polar o-ZrO$_{2}$ with 6.25% of the cations replaced by Sr and 3.12% of the O sites left vacant as compensation, in-plane lattice fixed to the polar phase's (001) plane at 0% biaxial strain, most stable orientation of this phase, one Zr$_{30}$Sr$_{2}$O$_{62}$ special quasirandom structure | r2SCAN+rVV10 | Bader charge of Sr (average): 1.60 e | Bader charge of Zr (average): 2.68 e | Bader charge of O (average): -1.35 e